Simulation summary

Q: What does HSE12s give for a (010) slab of monoclinic Ba2SiO4 (barium orthosilicate) in P21/m (11.4 Å slab)?
A: The electron affinity (EA) is 1.4 eV.

Q: What does HSE03 give for S substituting for Se (site 3 of 7) in Nb2W2Se7Te in P1 (1 in 14)?
A: The electronic DOS in a window of about ±0.4 eV centered on the Fermi energy is 0.392 states/eV per atom.

Task: estimate the PBEsol result for the Al_Zn defect in monoclinic ordered Mg0.6Zn0.4 in C2/m (1 in every 12 substituted).
Answer: energy of substitution 0.3 eV

Q: What does HSE06 give for tetragonal K1 Pr1 Te4 in P4/nbm?
A: The magnetic moment is 0.3 μB per atom.

Q: What does HSE06 give for the tetragonal Au5 La1 Y4 (110) surface in P4/mmm (7.5 Å slab)?
A: The electronic DOS in a window of about ±0.2 eV centered on the Fermi energy is 0.637 states/eV per atom.

Q: What does HSE06 give for the trigonal Ga1 Ir1 O6 Sr1 (11-20) surface in P312 (10.3 Å slab)?
A: The theoretical minimum direct band gap is 0.906 eV.

Task: estimate the TM result for the monoclinic Cd1 Se6 Sn5 (010) surface in C2/m (12.5 Å slab) (remark: doubtful: it includes the strain energy of another functional's geometry).
Answer: specific surface energy 0.4 J/m2

Task: estimate the MS-B86bl result for the tetragonal Ca1 Ga2 Pt2 (100) surface in I4/mmm (6.1 Å slab).
Answer: electron work function 3.7 eV

Q: What does PBEsol give for the (001) surface of LiCaSb in Pnma (4.1 Å film)?
A: The valence band maximum below the vacuum level is 3.3 eV.

Q: What does N12 give for the Ni_Co defect (site 2 of 3) in tetragonal Al4 Co5 Ge1 in P4/mmm (1 in every 20 substituted)?
A: The electronic DOS in a window of about ±0.4 eV centered on the Fermi energy is 0.541 states/eV per atom, the spin polarization near the Fermi level is 9.66 %, the cell spin magnetic moment is 5.584 μ_B and the largest single-site spin moment (m_max) is 0.564 μ_B.

Task: estimate the r2SCAN+D4 result for Ga substituting for Si in SiN2 in Pa-3 (1 in 8).
Answer: theoretical maximum bandgap in the neighbourhood of the Fermi energy 5.125 eV and theoretical energy of the lowest unoccupied state relative to the highest occupied state 0.000 eV

Q: What does PET-OMAD-S (machine-learned potential) give for the triclinic Ag13 In2 (100) surface in P-1 (9.9 Å slab)?
A: The specific surface energy is 1.1 J/m2.

Q: What does SevenNet-l3i5 (machine-learned potential) give for the Fe_Nb defect in cubic Ir3 Nb1 in Pm-3m (1 in every 8 substituted)?
A: The energy of substitution is 2.1 eV.

Q: What does r2SCAN+D3(BJ)-ATM give for Cs2NaVO4 in P21/m?
A: The theoretical maximum bandgap in the neighbourhood of the Fermi energy is 4.368 eV and the theoretical energy of the lowest unoccupied state relative to the highest occupied state is 4.368 eV.

Q: What does r²SCAN give for the Zn_Mo defect (site 1 of 2) in hexagonal MoN (molybdenum mononitride) in P63/mmc (x_Zn = 25%)?
A: The cell parameter a is 2.873 angstrom, the c-axis length is 11.11 angstrom, the mean distance between the dopant and its 6 nearest neighbours is 2.184 angstrom and the relative change in mean atomic volume is -0.621 %.

Q: What does PBEsol give for the orthorhombic Hf1 O4 V1 (100) surface in Pmmm (7.7 Å slab)?
A: The electron work function is 4.1 eV.